At the PBEsol level, tetragonal Ca6O4S4V in I4/mmm (remark: doubtful: the cell and its end members may not have kept one structure) shows a formation energy referenced to the Fm-3m phases of Ca6VO8 and Ca6VS8 of 239.7 meV atom⁻¹.